DFT results

## amorphous InGaZnO<sub>4</sub>, In atom (bonded to 5 O at 2.07 to 2.34 Å), melt-quench model no. 8, without defects
r²SCAN results
remark: such values missed their lab check, which had only other elements; a learned potential made the glass
¹¹⁵In C_Q: 256 MHz
quadrupolar asymmetry: 0.21